Calculated properties

LDA+U gives a (0001)-oriented surface of AmCl3 (P6_3/m) (8.2 Å film) a surface energy per unit area of 0.3 J/m².
HSE06 predicts that a Mg-for-Ag substitution in a sheet of Ag2Br6Tc (1 in 8) (remark: doubtful: the cells may differ in a second way, such as a distortion that only some of them made, so their differences needn't come from the stated change) has a substitution energy of -4.2 eV.
LDA predicts that a (010)-oriented surface of S4SnTi (P2_1/c) (9.2 Å film) has a calculated bandgap of 0.2 eV.
r2SCAN gives a (110)-oriented surface of Mg2PdSc2 (I4/mmm) (4.6 Å film) (remark: doubtful) a density of electronic states g(E) within roughly 0.2 eV on either side of the Fermi level of 1.078 states/eV per atom.
vdW-DF-cx gives the (110) surface of MnRhNiAl (F-43m) (8.3 Å film) a magnetic moment of 1.1 μB per atom.
HSE06 gives a Fe-for-Rh substitution in PtRh2Zr5 (Fmmm) (1 in 8) a substitution energy of 2.9 eV.
HSEsol gives a (100)-oriented surface of BrHSTl2 (P2_1/m) (18.0 Å film) a calculated minimum vertical band gap of 2.539 eV.
PET-OMat-S (machine-learned potential) predicts that VNbO4 (P-421m) has a single-crystal elastic constant C44 of 59.36 GPa, an isotropic Poisson ratio (VRH) of 0.322, a longitudinal wave speed cL in a polycrystal of 7.759 km s⁻¹, a shear sound speed (polycrystalline) of 3.972 km s⁻¹ and a ΘD (elastic) of 584.7 K.
r2SCAN predicts that a neutral native Ta interstitial in O4TaV (P2/c) (24-atom cell) (remark: doubtful) has a maximum displacement of a host atom from its unrelaxed position of 2.708 Å.
PBEsol gives Sr3Lu4O9 (R32) a formation energy from the elements of -3.3 eV atom⁻¹.
HSE06 gives Al5AsPSb3 (Imm2) a mean atomic volume of 26 Å³ per atom.
r2SCAN gives a (110)-oriented surface of AlMnRuTi (F-43m) (6.3 Å film) (remark: doubtful) a magnetic moment of 0.7 μB per atom.
HSE06 predicts that PbS5SeSn5 (P1) (remark: doubtful: it includes the strain energy of another functional's geometry) has a mixing enthalpy with respect to C2/m PbSn5Se6 and C2/m PbSn5S6 of 2.517 meV per atom.
r2SCAN predicts that a (10-10)-oriented surface of γ-MnSe (3.6 Å film) (remark: not the ground state) has a largest local magnetic moment (spin contribution) of 4.491 μB.
HSE06 predicts that WMoSTe3 (Cm) has a calculated largest gap near EF of 0.590 eV and a calculated electronic gap between occupied and empty levels of 0.590 eV.
AM05 predicts that a (100)-oriented surface of BiNb5 (Cmmm) (6.9 Å film) (remark: doubtful) has a density of electronic states g(E) within roughly 0.2 eV on either side of the Fermi level of 0.942 states/eV per atom.